DFT results

added W atom in a-W<sub>64</sub>B<sub>20</sub>N<sub>16</sub>, starting positions at the largest voids, after relaxation, mean over sites; r2SCAN (remark: a learned potential made the glass); Bader charge of W (at the easiest hop's saddle): 0.80 e; Bader volume of W (at the easiest hop's saddle): 14.5 Å³; magnetic moment of W (at the easiest hop's saddle): 0 μB; distance from W to its nearest atom (at the easiest hop's saddle): 2.00 Å
ZrC (space group Fm-3m), vacancy-mediated W diffusion, occupying the Zr lattice site, associated with a missing Zr atom; r2SCAN; Bader charge of W (at the transition state): 1.64 e; magnetic moment of W (at the transition state): 0 μB; relaxation volume (at the transition state): 6.4 Å³; shortest W-C distance (at the transition state): 1.94 Å
NbB2 (space group P6/mmm), W migration by the vacancy mechanism, on Nb's site, paired with a vacancy of Nb; r2SCAN; Bader charge of W (at the transition state): 0.89 e; magnetic moment of W (at the transition state): 0 μB; relaxation volume (at the transition state): 1.6 Å³; shortest W-B distance (at the transition state): 2.26 Å; shortest W-Nb distance (at the transition state): 2.59 Å
uncovered (0001) face of cobalt, W atom (bonded to 5 Cl, and to 4 Co of the surface) of intact adsorbed WCl5, surface coverage 1.19 nm⁻²; r2SCAN on r2SCAN+rVV10 geometries; Bader charge of W (ground state): 1.57 e; local spin moment of W (ground state): -1.44 μB
Ta<sub>4</sub>N<sub>3</sub> (space group I4/mmm), migration of the W interstitial, vacancy-ordered rock-salt structure; r2SCAN; Bader charge of W (at the transition state): -0.05 e; magnetic moment of W (at the transition state): 0 μB; relaxation volume (at the transition state): 25.8 Å³; shortest W-N distance (at the transition state): 2.20 Å; shortest W-Ta distance (at the transition state): 2.36 Å
uncovered (110) face of tungsten, surface W atom (bonded to 10 W, and to C and O of the adsorbate; 0.1 Å above the adsorbate-free surface's top heavy atom) beside the adsorbed product of the step Cu(acac)2 → Cu(acac)* + acac*, surface coverage 0.88 nm⁻²; r2SCAN on r2SCAN+rVV10 geometries (remark: the product may have lower forms); Bader charge of W (ground state): 0.33 e; Bader charge of W (with the core hole, counting its charge): -0.24 e
MoP (space group P-6m2), migration of the W interstitial; r2SCAN; Bader charge of W (at the transition state): 0.53 e; magnetic moment of W (at the transition state): 0 μB; relaxation volume (at the transition state): 21.1 Å³; shortest W-P distance (at the transition state): 2.26 Å; shortest W-Mo distance (at the transition state): 2.38 Å
bare wurtzite ZnO(10-10), W atom (in F4W; bonded to 4 F, and to 2 O of the surface) of the adsorbed product of the step WF5* → WF4* + F* (earlier: WF6 dissociates at its bond to F), coverage 0.75 per nm²; r2SCAN on r2SCAN+rVV10 geometries (remark: the product may have lower forms; less sure, as electrons probably drifted into a level that the hole pulls down); Bader charge of W (with the core hole, counting its charge): 3.01 e; adsorbate's gain of Bader electrons with the core hole (which overstates the charge transfer): 0.85
TiAl<sub>3</sub> (space group I4/mmm), vacancy-mediated W diffusion, initial configuration W on Al site plus V(Al), ground-state pair has W shifted to the Ti site; r2SCAN; Bader charge of W (in the lowest state): -2.81 e; magnetic moment of W (in the lowest state): 0 μB; relaxation volume (in the lowest state): -4.1 Å³; shortest W-Al distance (in the lowest state): 2.63 Å; shortest W-Ti distance (in the lowest state): 2.73 Å
an extra W atom in amorphous SiO2 of ordinary density, built by bond switching, charge +1, mean over cells; r2SCAN (remark: the glass is a bond-switching model); Bader charge of W (at the start of migration): 1.39 e; net spin moment (at the start of migration): 2 μB; distance from W to its nearest atom (at the start of migration): 1.75 Å; strain energy of the glass (at the start of migration): 8.32 eV
bare cubic TaN(100), distorted, W atom (bonded to 5 Cl, and to N and 2 Ta of the surface) of intact adsorbed WCl5, coverage 0.65 per nm²; r2SCAN on r2SCAN+rVV10 geometries (remark: the thin slab distorts; the surface is metastable, as it has a lower form); Bader charge of W (ground state): 1.46 e; Bader charge of W (with the core hole, counting its charge): 1.08 e; adsorbate's gain of Bader electrons with the core hole (which overstates the charge transfer): 1.17